r2SCAN gives the (100) face of Heusler LaCu2In (terminated by 2 Cu, with LaIn beneath) a work function of 3.70 eV.